Simulation summary

Q: What does HSE give for Ni at an interstitial site (Ni_i) in 3C-carborundum (defect charge +1, spin magnetic moment 1 μB)?
A: The distance from Ni to C (the nearest C among the neighbors of Ni and of its starting site) is 1.88 Å, the stretching force constant between Ni and C (the nearest C among the neighbors of Ni and of its starting site) is 12.1 eV/Å², the distance from Ni to C (the 2nd to 3rd nearest C among the neighbors of Ni and of its starting site) is 1.95 Å, the stretching force constant between Ni and C (the 2nd to 3rd nearest C among the neighbors of Ni and of its starting site) is 10.4 eV/Å², the distance from Ni to C (the 4th nearest C among the neighbors of Ni and of its starting site) is 2.06 Å and the stretching force constant between Ni and C (the 4th nearest C among the neighbors of Ni and of its starting site) is 6.8 eV/Å².